Computed values

Formula, Space group, Functional, Remark, Elastic constant C44 [GPa]
Ca1 Mn1 Ni1 P2, I-4m2, SevenNet-0 (machine-learned potential), doubtful: it relaxed to a cell whose proportions differ from the given one's by over 8%, 62.69